First-principles data

GeW₂O₇ (space group P1, triclinic) by r²SCAN+U+rVV10 → density 8.48 g/cm³, energy above competing phases 94 meV/atom
ZrMo₂O₇ (space group P2₁/c, monoclinic) by r²SCAN+rVV10 → density 5.53 g/cm³, energy above competing phases 76 meV/atom, cohesive energy 6.35 eV/atom, states at Fermi level 0.09 per eV per atom
MgFe₄O₅ (space group P1̄, triclinic) by r²SCAN+U → density 5.41 g/cm³
PtRuO₄ (space group I4₁md, tetragonal) by LAK → density 9.00 g/cm³
BaZnTi2N4 (space group P4/nmm) by DFT-r2SCAN → density 5.26 g/cm³, energy above competing phases 30 meV/atom, cohesive energy 5.27 eV/atom
YRhZnSi (space group P212121) by DFT-r2SCAN → density 6.87 g/cm³, energy above competing phases 149 meV/atom, cohesive energy 4.69 eV/atom, states at Fermi level 0.43 per eV per atom
ZnNiSb₂S₅ (space group P2₁/c, monoclinic) by r²SCAN+rVV10 → density 4.50 g/cm³, energy above competing phases 57 meV/atom, cohesive energy 3.51 eV/atom
BiIr2O7 (space group Pmm2) by r²SCAN+rVV10 → density 9.80 g/cm³, energy above competing phases 286 meV/atom, cohesive energy 4.45 eV/atom, states at Fermi level 0.12 per eV per atom
CuMgCoO₃ (space group P2₁/m, monoclinic) by r²SCAN+U → density 5.55 g/cm³, energy above competing phases 32 meV/atom
Sc2BiS (space group R-3m) by DFT-r2SCAN → density 6.26 g/cm³, energy above competing phases 94 meV/atom, cohesive energy 4.72 eV/atom, states at Fermi level 0.52 per eV per atom
KCaGd₃Y₂O₅Cl₆ (space group P31m, trigonal) by DFT-r2SCAN → density 4.01 g/cm³, energy above competing phases 37 meV/atom, cohesive energy 5.60 eV/atom
Mn₄GaGe₃ (space group R3, rhombohedral) by DFT-r2SCAN → density 7.28 g/cm³, cohesive energy 3.51 eV/atom, states at Fermi level 0.559 per eV per atom
Mg₃SnP₂Se₂ (space group Pnma, orthorhombic) by r²SCAN+rVV10 → density 3.63 g/cm³, energy above competing phases 82 meV/atom, cohesive energy 3.53 eV/atom
MgCo₂Sn (space group Fm3̄m, cubic) by DFT-r2SCAN → density 7.54 g/cm³, energy above competing phases 134 meV/atom, cohesive energy 3.57 eV/atom, states at Fermi level 0.24 per eV per atom
Ta₂NiO₄Se₂ (space group Cmmm, orthorhombic) by r²SCAN+rVV10 → density 7.69 g/cm³, energy above competing phases 93 meV/atom, cohesive energy 6.35 eV/atom
NaZnFeO₃ (space group Cc, monoclinic) by DFT-r2SCAN → density 4.13 g/cm³, energy above competing phases 38 meV/atom, cohesive energy 4.33 eV/atom